DFT results

Task: estimate the WC result for the (11-20) In$_2$CO surface (R3m) (5.5-Å-thick slab) (remark: doubtful: it includes the strain energy of another functional's geometry).
Answer: surface energy 1.12 J m⁻²

Task: estimate the MACE-MPA-0 (machine-learned potential) result for the (11-20) WC-type VN surface (4.1-Å-thick slab).
Answer: surface energy 2.07 J m⁻²

Q: What does DFT-LDA give for an isolated sheet of titanium tin sulfide TiSnS$_4$ (P2/m) (thickness 1 layer)?
A: The enthalpy of formation is -0.93 eV/atom.

Task: estimate the GGA-PBE result for a neutral nitrogen-site vacancy (site 1 of 2) in β-Si$_3$N$_4$ (P6$_3$/m) (Si-rich environment, 28 atoms per supercell).
Answer: defect formation enthalpy ΔH$_f$ 3.39 eV

Task: estimate the MACE-MPA-0 (machine-learned potential) result for ordered AlP$_{0.5}$As$_{0.5}$ (R3m).
Answer: volume 21.9 Å^3/atom

Task: estimate the PET-OMat-S (machine-learned potential) result for a neutral selenium-site vacancy in ordered ZnS$_{0.5}$Se$_{0.5}$ (R3m) (pure-element reservoirs, 28-atom supercell).
Answer: defect formation enthalpy ΔH$_f$ 3.13 eV

Task: estimate the GGA-PBE result for ordered Mg$_{0.5}$Cd$_{0.5}$ZnSnO$_4$ (Pm).
Answer: energy relative to the composition-weighted average of CdZnSnO$_4$ and MgZnSnO$_4$ in their Pmc21 forms 3.273 meV atom⁻¹

Task: estimate the GGA-PBEsol result for a (010) slab of titanium nickel sulfide TiNiS$_2$ (Imm2) (5.6-Å-thick slab).
Answer: calculated band gap 0.00 eV

Task: estimate the LDA (VWN) result for the (11-20) intermetallic LiPd surface (P-6m2) (6.9-Å-thick slab) (remark: doubtful: it includes the strain energy of another functional's geometry).
Answer: surface energy 1.50 J m⁻²

Q: What does PET-OMat-S+D3(BJ) (machine-learned potential) give for an isolated sheet of ordered Sb$_2$Se$_{1.5}$S$_{1.5}$ (P2/m) (2-layer)?
A: The energy of cleavage is 0.34 J m⁻².

Task: estimate the TPSS result for a (110) slab of aluminum scandium gallium nitride AlScGaN$_3$ (I4mm) (8.6-Å-thick slab).
Answer: calculated direct gap E$_g$,dir 1.681 eV

Q: What does GGA-PBEsol give for NaAgSe (P4/nmm)?
A: The calculated occupied-unoccupied gap is 0.170 eV.